Calculated properties

1. clean Ta(110) surface, surface Ta atom (bonded to H and 10 Ta, and to C and Ga of the adsorbate; 0.1 Å above the adsorbate-free surface's top heavy atom) beside reacted GaEt3 (split into C2H5Ga (on Ta), C2H5 (on Ta), C2H4 (on Ta) and H (on Ta)), coverage 0.81 per nm²: PBEsol ΔSCF on r2SCAN+rVV10 geometries (remark: its lab check passed, but had no case like this; other products may be lower) Ta 4f7/2 BE (vs. E_F, one-point calibration to experiment) 22.06 eV, Ta 4f7/2 core-level shift with respect to the substrate line 0.49 eV